Crystal  Space group  Case  Method  Surface energy [J/m2]
SbOCl  P2<sub>1</sub>/c, monoclinic  (100) face, Cl termination above Sb and Cl  r2SCAN  0.1
BaAu<sub>2</sub>SiSe<sub>4</sub>  I222, orthorhombic  (001) face, Au termination above 2 Se  r2SCAN+rVV10  0.4
CoSc<sub>7</sub>Cl<sub>12</sub>  R-3, rhombohedral  (10-10) face, Cl termination above Cl, a half layer of Sc<sub>2</sub>Cl<sub>2</sub>, ScCl, Cl, ScCl and CoSc  r2SCAN  0.2
Mg<sub>3</sub>PdO<sub>2</sub>(BO<sub>3</sub>)<sub>2</sub>  C2/m, monoclinic  (111) face, O termination above a half layer of Mg<sub>2</sub>B<sub>2</sub>, 2 O, O and MgPd  r2SCAN  1.4
sillimanite-type LiZn(SO<sub>4</sub>)F  -  (001) face, 2 O termination above Zn  r2SCAN  0.4
Bi<sub>4</sub>MgO<sub>8</sub>  P-1, triclinic  (10-1) face, Bi termination above O  r2SCAN  0.3
LaRh3  R-3m  (0001) surface, ending in half a plane of Rh over La  r2SCAN  1.5
L21 Co<sub>2</sub>TiAl  -  (110) face, Co<sub>2</sub>TiAl termination above Co<sub>2</sub>TiAl  r2SCAN  2.5